HSE06 run on chalcopyrite AgInS2 (space group I-42d) finished: calculated smallest valence-to-conduction band gap at the same k-point = 1.550 eV; vs experiment: band gap 1.9 eV (chalcopyrite, 298 K, low-temperature form)
rev-vdW-DF2 run on Bi2Te3 (space group P-3m1), +1% isotropic strain within the (0001) plane finished: calculated smallest valence-to-conduction band gap at the same k-point = 0.456 eV; vs experiment: unstrained Bi2Te3 (R-3m): smallest direct gap 0.18 eV